First-principles data

fergusonite lutetium niobate in C2/c by GGA-PBEsol => shortest Lu–neighbor distance in the first coordination shell 2.260 angstrom, longest Lu bond length in the first coordination shell 2.364 angstrom